Calculated properties

hydroxylated monoclinic HfO2(-111), with 2.3 terminal OH and 2.3 bridging OH per nm², O atom (in C5MoO5; bonded to C, and to Hf of the surface; one of 2 alike) of the adsorbed product of the step Mo(CO)6 → Mo(CO)5* + CO, coverage 0.76 per nm² by PBEsol ΔSCF on r2SCAN+rVV10 geometries (remark: its lab check passed, but had no case like this; the product may have lower forms) -> binding energy Eb of the oxygen 1s level with respect to the vacuum level of the surface without adsorbates (calibrated to one measured line) 538.40 eV, ΔBE(O 1s) vs. the substrate peak 3.05 eV
Ge substituted at the Ta position in non-crystalline Ru50Ta50, averaged over the different sites by PBEsol on r2SCAN geometries (remark: not checked against measurements; a learned potential made the glass; only 2 sites gave a value; sites were chosen for an easy hop of the host's atom) -> energy barrier for hopping into an adjacent Ta vacancy 0.41 eV
reaction Ru(CH3NC(CH3)NCH2)(Me-amd)* → Ru(Me-amd)* + CH3NC(CH3)NCH2* on Ru/Si-terminated CsCl-type RuSi(110), Me-amd: N,N'-dimethylacetamidinate by harmonic transition-state theory on RPBE//rev-vdW-DF2 (remark: no saddle, and the path may rise further) -> log₁₀ of the forward rate constant kf (s⁻¹) at 200 °C 3.1, log₁₀ of the forward rate constant kf (s⁻¹) at 300 °C 4.7, log₁₀ of the forward rate constant kf (s⁻¹) at 400 °C 5.8, common logarithm of the rate constant of the back reaction in s⁻¹ per site, at 300 °C and unit coverages 2.2
a-In–Ga–Zn–O with cation ratio In:Ga:Zn = 2:1:2, Zn atom (neighbours O at 1.89, 1.90 and 1.97 Å; nearest metal Ga at 2.89 Å; 2.1 Å from the defect) at an O vacancy (charge +1; the missing O was bonded to 1 In, 1 Ga and 1 Zn; nearest metals Ga at 1.9 Å, Zn at 2.1 Å, Zn at 2.6 Å, In at 3.0 Å and Ga at 3.7 Å) by LAK on r2SCAN geometries (remark: a learned potential made the glass; this form is never the stable one in HSE06) -> s contribution to the local spin moment in the PAW sphere 0.023 electrons, on-site p spin magnetisation within the PAW radius 0.041 electrons, d spin density integrated over the atom's PAW sphere 0.016 electrons
amorphous In-Ga-Zn oxide (In:Ga:Zn = 1:1:4), Zn atom (neighbours O at 1.90, 1.96 and 1.96 Å; H at 1.71 Å; nearest metal Zn at 2.69 Å; 1.71 Å from the defect) at interstitial H (charge 0; as H on metal; nearest metals Zn at 1.7 Å, In at 2.0 Å, Zn at 2.7 Å, In at 2.8 Å and Zn at 3.2 Å) by HSE06 on r2SCAN geometries (remark: a learned potential made the glass; the structure isn't a minimum in HSE06; this form is never the stable one in HSE06) -> s contribution to the local spin moment in the PAW sphere -0.015 electrons, on-site p spin magnetisation within the PAW radius 0.004 electrons, d spin density integrated over the atom's PAW sphere 0.066 electrons
alpha-Al2O3 (R-3c), Cl on O's site next to interstitial O, charge -1, atom: Cl with 4 Al at 2.12 to 2.44 Å and 6 O at 2.56 to 2.72 Å, part of the defect by HSE06 ΔSCF on r2SCAN geometries (remark: such values missed their lab check, which had only other elements) -> Cl 2p XPS chemical shift vs. Cl on the O site (q = +1) -1.03 eV
a Ge dangling bond (backed by two Si and one Ge) with added H near the interface of SiO2 on relaxed Si0.75Ge0.25(001), 0.9 Å into the Si0.75Ge0.25 from interface 1 by HSE06 (remark: one site in one model) -> net spin magnetic moment in charge state 0 0.00 μ_B
amorphous In-Ga mixed oxide with a molar In-to-Ga ratio of 2:1, O atom (bonded to 3 In and 1 Ga; 3.25 Å from the defect) at interstitial H (charge -1; as H on metal; nearest metals In at 1.8 Å, In at 2.2 Å, Ga at 2.3 Å, In at 2.6 Å and Ga at 3.5 Å) by r²SCAN (remark: such values missed their lab check; a learned potential made the glass; usually not the lowest form at this charge) -> ¹⁷O quadrupolar coupling constant C_Q -2.19 MHz, asymmetry ηQ of the quadrupole coupling tensor 0.80
gas-phase reaction Ir(EtCp)(CO)2 → Ir(CO)2 + EtCp by a collision-limit estimate on ωB97M-V//PBE0-D3(BJ) (remark: not checked against measurements; spin-orbit coupling is treated only roughly) -> maximum possible log10 k∞ at 200 °C, k∞ in s⁻¹ -22.6, maximum possible log10 k∞ at 300 °C, k∞ in s⁻¹ -15.2, maximum possible log10 k∞ at 400 °C, k∞ in s⁻¹ -10.1
tetragonal TaP (tantalum phosphide) (I41md, tetragonal), isolated [100] wire in vacuum, 0.6 nm in diameter,, 6 atoms per unit cell, composition Ta3P3 by RPBE on rescaled r2SCAN geometries (remark: not checked against measurements) -> energy per atom relative to the bulk crystal at 0 K 1.048 eV per atom, excess energy per unit nominal surface area at 0 K 1.58 J/m^2
single Ir adatom on the Ir_0.75Ga_0.25 surface alloy on Ir(111) (alloyed in the top layer only) by RPBE (remark: not checked against measurements; the added element's arrangement is assumed) -> ΔE_hop, easy direction 0.332 eV, adatom–substrate atom exchange barrier 0.582 eV
Ni adatom on Ni/Si-terminated δ-Ni2Si(001), non-reconstructed surface, lowest-γ termination by GGA-PBEsol (remark: the same calculation in r2SCAN missed its lab check on pure metals' adatoms; this ideal face wouldn't be stable in equilibrium) -> Em (∥ [010]) 0.62 eV, migration energy perpendicular to [010] 1.23 eV
gas-phase reaction ZrI(NMe2)3 → Zr(NMe2)3 + I by r2SCAN-D4//PBE0-D3(BJ) (remark: not checked against measurements) -> bond-breaking enthalpy at 298 K 383.0 kJ mol⁻¹
m-ZrO2 (011) slab in vacuum (P21/c, 8 cation layers), 3 HCl adsorbed on each surface per 38 Å² cell by r2SCAN+rVV10 (remark: not checked against measurements; sensitive to the arrangement of H; the k-mesh can miss a band edge) -> Eea relative to the bulk conduction-band edge (mean of both sides) 3.87 eV
Si(111) whose top-layer Si atoms each carry one Cl, etch step (*Si)3SiCl + Cl(g) → (*Si)2SiCl2 + *Si• (Cl• breaking the Si-Si back bond), 1.15 nm² surface cell by RPBE//r2SCAN+rVV10 (remark: r2SCAN+rVV10 missed its lab check on barriers; its electronic state is in doubt; semilocal DFT tends to lower or remove radicals' barriers; the etchant has already bound at the start; the saddle covers only part of the step; the saddle may be that of another motion) -> energy barrier for the back reaction -0.05 eV
reaction cyclo[C(CH2CH3)(O)CHCHCHCHCH]* → PhEt* + O* on Mo(110), PhEt: ethylbenzene by RPBE//rev-vdW-DF2 -> transition-state energy relative to the adsorbed reactant 0.21 eV
amorphous In-Zn oxide (In:Zn = 1:1), O atom (bonded to 3 In and 1 Zn at 2.01 to 2.27 Å), defect-free, quenched sample 1 by r2SCAN with semicore states (remark: such values missed their lab check; a learned potential made the glass) -> ¹⁷O quadrupolar coupling constant C_Q 0.94 MHz
gaseous InS, name: indium monosulfide by binary-encounter-Bethe (BEB) theory on Hartree-Fock orbitals with an ωB97M-V threshold (remark: not checked against measurements) -> kiz (Maxwellian, Te = 2 eV) 7.4e-16 m³/s, kiz (Maxwellian, Te = 3 eV) 4.5e-15 m³/s, kiz (Maxwellian, Te = 5 eV) 2.2e-14 m³/s, kiz (Maxwellian, Te = 10 eV) 8.5e-14 m³/s
amorphous Ta2O5, reaction Ta-O + NH3 → Ta-NH2 + H-O of one molecule with one Ta-O bond, at one 2.04 Å bond picked for a low transition state, with the attacked Ta bonded to 6 O, and the leaving O to 2 Ta at an angle of 110° to the bond by transition-state theory on r2SCAN+rVV10 (remark: not checked against measurements; a learned potential made the glass; other bonds change too; the search is unsure in glasses with a metal; the attacked bond doesn't fully break; no tunnelling or back reaction) -> log10(r/s⁻¹) for the per-bond rate r at 400 °C and an equilibrium gas pressure of 1 bar 3.3, log10(r/s⁻¹) for the per-bond rate r at 900 °C and an equilibrium gas pressure of 1 bar 4.2
one Rh atom on free-standing monolayer 1H-MoS2 with one Mo vacancy by r2SCAN+rVV10 (remark: not checked against measurements; assumes that the spin changes freely; leaving the opening costs more) -> through-plane migration barrier across the sheet from the deepest site 3.68 eV
amorphous solid CoAl, melt-quenched, begun with parallel moments by r2SCAN on PBEsol geometries (remark: this functional tends to overestimate metals' moments; a learned potential made the glass) -> DOS at EF 0.55 states/(eV atom), energy above the Pm-3m crystal 0.362 eV/atom
dissociation of aqueous [Ga(NO3)(H2O)5]²⁺ into [Ga(NO3)(OH)(H2O)4]⁺ and H⁺, ligand, in any protonation state: nitrate by PBE0-D3(BJ)/SMD//B3LYP-D4 with no outer waters and a literature proton hydration energy (remark: the same calculation in ωB97M-V/SMD missed its lab check; the method's mean absolute error on like measurements is 4.1 log units) -> pK_a at 25 °C -0.9
tetragonal LaSi2 (lanthanum disilicide) (I41/amd, tetragonal), Si self-interstitial by RPBE + transition-state theory with r2SCAN vibrations (remark: the same calculation in r2SCAN missed its lab check on diffusion in compounds; a lower path may exist) -> log10 Dd ∥ c (defect diffusivity in cm²/s, T = 300 °C) -7.6
w-Al0.67Sc0.33N with Mg at 12.5% of the metal sites and charge-balancing vacancies at 4.17% of the N sites, fully relaxed, one Al26Sc16Mg6N46 SQS, lowest unconstrained polarization switching pathway found for 48 f.u. by HSE06 on r2SCAN+rVV10 geometries -> computed bandgap energy (at the transition state) 1.67 eV
aqueous cleavage of the Si-O bond of SiF2-O in the ring SiF2O(SiH2O) (a cluster model of strained SiO2) by water, +3 explicit H2O, pure H2O, associative by LC-ωPBE-D3(BJ)/SMD//B3LYP-D4 (remark: this method missed its lab check; rough, as its top isn't a saddle) -> free energy of activation ΔG_act (25 °C, max. rise from reactants or any prior minimum) 25.9 kJ mol⁻¹, decadic logarithm of the Eyring–Polanyi rate per bond in s⁻¹ at 25 °C in neat water 8.3
Si dangling bond with mixed back-bonding (two O, one Si) near SiO2-covered Si(001), model 2, 0.9 Å into the amorphous SiO2 from interface 1, total charge 0, reaction: Si-H → bare Si + H on a nearby anion by r2SCAN + transition-state theory with a kT/h prefactor (remark: one path at one site in one model; a route with other bond changes is lower; the same calculation in HSE06 missed its lab check) -> log10 of the forward rate constant (s⁻¹) from the ZPE-corrected barrier at 125 °C -30.8, log10 of the forward rate constant (s⁻¹) from the ZPE-corrected barrier at 400 °C -12.7, log10 of the ZPE-corrected reverse rate constant in s⁻¹ at 125 °C 3.1, log10 of the ZPE-corrected reverse rate constant in s⁻¹ at 400 °C 7.3
reaction Ru(dmbd)(CO)2* → Ru(dmbd)(CO)* + CO* on Al-terminated RuAl(100), dmbd: 2,3-dimethylbutadiene by r2SCAN+rVV10//rev-vdW-DF2 (remark: this method puts whole depositions too far uphill) -> reaction energy at infinite separation of the adsorbed species -0.13 eV
Pt/β-Si3N4(0001) (single adatom, clean surface) by GGA-PBEsol (remark: the same calculation in r2SCAN+rVV10 missed its lab check on metal adatoms; the surface is metastable, as it has a lower form) -> adsorption energy relative to the free atom (negative = bound) -6.091 eV
a-In–Ga–Zn–O with cation ratio In:Ga:Zn = 4:2:3, In atom (with a share of the trapped electrons; neighbours O at 2.11, 2.18, 2.35, 2.42 and 2.43 Å; nearest metal Ga at 2.90 Å; 1.76 Å from the defect) at an O vacancy (charge 0; the missing O was bonded to 2 In and 1 Ga; nearest metals Ga at 1.6 Å, In at 1.8 Å, In at 1.9 Å, In at 3.1 Å and Ga at 3.3 Å) by LAK on r2SCAN geometries (remark: such values missed their lab check, which had only other elements; a learned potential made the glass) -> ¹¹⁵In C_Q -222 MHz, asymmetry ηQ of the quadrupole coupling tensor 0.84
amorphous InGaZnO4 (cooled at 270 K/ps), Ga atom (bonded to 4 O at 1.82 to 1.89 Å) (the 3rd highest in coupling of 3 such), defect-free, quenched sample 6 by LAK on r2SCAN geometries (remark: such values missed their lab check; a learned potential made the glass) -> C_Q(⁷¹Ga) 10.8 MHz
amorphous MoO3 with 4.1 OH per nm² (a model of molybdenum's native oxide), reaction OH* + BuPO3H2 → O2P(OH)Bu* + H2O (BuPO3H2 = butylphosphonic acid), 1.46 nm² cell by rev-vdW-DF2//r2SCAN+rVV10 (remark: not checked against measurements; one patch of a glass that a learned potential made; the path is probably at a poor site) -> reaction energy from the separated reactants to the adsorbed products -1.25 eV, net reaction energy with reactants and products at infinite separation -0.18 eV, desorption energy of the gaseous by-product 1.07 eV
the gas-phase dissociative ionization e⁻ + MoF3Cl3 → MoF2Cl3 + F⁺ + 2 e⁻ by PBE0-D3(BJ)//ωB97X-D3(BJ) (remark: not checked against measurements) -> 0 K thermochemical threshold energy 20.34 eV